Calculated properties

Compound  Symmetry  Method  Result
CsK2HgCl5 (cesium potassium mercury chloride)  Immm, No. 71  r²SCAN+rVV10  computed minimum vertical gap between the valence and conduction bands 2.76 eV; computed electronic band gap Eg with SOC included 2.38 eV
BaMgAg2Ga intermetallic  Imm2, No. 44  r2SCAN  interband imaginary permittivity ε″ at 3 eV 8.1; interband imaginary permittivity ε″ at 5 eV 4.3
FeTi(PO4)2  P1, No. 1  HSE06  computed minimum vertical gap between the valence and conduction bands 0.98 eV
C11H10BrN3O  P-1  r²SCAN+rVV10 shifted to the HSE06 gap  index of refraction at 589 nm along a principal axis tilted 48° from a 1.59; RI at 589 nm (vibration direction 23° from b) 1.87; index of refraction at 589 nm along a principal axis tilted 46° from a 2.10